{"compound": "Sc₂Zn₆Sn₃", "space_group": "P6̄2m", "method": "DFT-r2SCAN", "per-atom electron population of the occupied Sc(3d) states": 2.0, "occupied Sc 3d band centre relative to E_F [eV]": -1.82, "per-atom electron population of the occupied Zn(3d) states": 10, "occupied Zn 3d band centre relative to E_F [eV]": -8.09, "per-atom electron population of the occupied Sn(5s) states": 1.6, "occupied Sn 5s band centre relative to E_F [eV]": -8.19}
{"compound": "La₂Al₄O₉", "space_group": "Pbam", "method": "DFT-r2SCAN", "per-atom electron population of the occupied La(5d) states": 1.1, "band center ε_5d − E_VBM of occupied La states [eV]": -2.64, "per-atom electron population of the occupied La(4f) states": 0.2, "band center ε_4f − E_VBM of occupied La states [eV]": -1.66, "per-atom electron population of the occupied Al(3p) states": 0.7, "band center ε_3p − E_VBM of occupied Al states [eV]": -3.32}
{"compound": "Ni3Tl2S2", "space_group": "R-3m", "method": "DFT-r2SCAN", "per-atom electron population of the occupied Ni(3d) states": 8.8, "occupied Ni 3d band centre relative to E_F [eV]": -1.93, "per-atom electron population of the occupied Tl(6s) states": 1.6, "occupied Tl 6s band centre relative to E_F [eV]": -6.47, "per-atom electron population of the occupied Tl(6p) states": 1.7, "per-atom electron population of the occupied S(3p) states": 4.5}
{"compound": "Ti4In", "space_group": "Immm", "method": "DFT-r2SCAN", "per-atom electron population of the occupied Ti(3d) states": 2.9, "occupied Ti 3d band centre relative to E_F [eV]": -1.31, "per-atom electron population of the occupied In(5s) states": 1.2, "occupied In 5s band centre relative to E_F [eV]": -6.28, "per-atom electron population of the occupied In(5p) states": 2.7, "occupied In 5p band centre relative to E_F [eV]": -2.78}
{"compound": "ScHfPtZn", "space_group": "F4̄3m", "method": "DFT-r2SCAN", "per-atom electron population of the occupied Sc(3d) states": 1.9, "occupied Sc 3d band centre relative to E_F [eV]": -2.58, "per-atom electron population of the occupied Hf(5d) states": 3.3, "occupied Hf 5d band centre relative to E_F [eV]": -2.66, "per-atom electron population of the occupied Pt(5d) states": 8.9, "occupied Pt 5d band centre relative to E_F [eV]": -4.15}
{"compound": "TlHSeO3", "space_group": "P-1", "method": "DFT-r2SCAN", "per-atom electron population of the occupied Tl(6s) states": 1.9, "band center ε_6s − E_VBM of occupied Tl states [eV]": -2.82, "per-atom electron population of the occupied Tl(6p) states": 0.6, "band center ε_6p − E_VBM of occupied Tl states [eV]": -3.28, "per-atom electron population of the occupied H(1s) states": 0.4, "band center ε_1s − E_VBM of occupied H states [eV]": -7.07}
{"compound": "Ba2SrCaSb2O", "space_group": "Immm", "method": "r2SCAN+rVV10", "per-atom electron population of the occupied O(2p) states": 5.4, "band center ε_2p − E_VBM of occupied O states [eV]": -3.18}
{"compound": "Li2PtH2", "space_group": "Immm", "method": "DFT-r2SCAN", "per-atom electron population of the occupied Pt(5d) states": 9.2, "occupied Pt 5d band centre relative to E_F [eV]": -3.51, "per-atom electron population of the occupied H(1s) states": 1.3, "occupied H 1s band centre relative to E_F [eV]": -5.86}
{"compound": "C₁₅H₁₁ClO₂", "space_group": "P1̄", "method": "r2SCAN+rVV10", "per-atom electron population of the occupied Cl(3p) states": 5.1, "band center ε_3p − E_VBM of occupied Cl states [eV]": -3.27}
{"compound": "Pd₆Pt₂Sb", "space_group": "Immm", "method": "DFT-r2SCAN", "per-atom electron population of the occupied Sb(5p) states": 3.0, "occupied Sb 5p band centre relative to E_F [eV]": -4.78}
{"compound": "C₁₀H₁₄N₂O₆S₂", "space_group": "P2₁/c", "method": "r2SCAN+rVV10", "per-atom electron population of the occupied C(2p) states": 2.9, "band center ε_2p − E_VBM of occupied C states [eV]": -4.72, "per-atom electron population of the occupied H(1s) states": 0.6, "band center ε_1s − E_VBM of occupied H states [eV]": -6.86, "per-atom electron population of the occupied O(2p) states": 4.9, "band center ε_2p − E_VBM of occupied O states [eV]": -3.35}
{"compound": "Ca3Au8Sn3", "space_group": "C2/m", "method": "DFT-r2SCAN", "per-atom electron population of the occupied Au(5d) states": 9.7, "occupied Au 5d band centre relative to E_F [eV]": -4.73, "per-atom electron population of the occupied Sn(5s) states": 1.6, "occupied Sn 5s band centre relative to E_F [eV]": -7.66, "per-atom electron population of the occupied Sn(5p) states": 3.2, "occupied Sn 5p band centre relative to E_F [eV]": -3.36}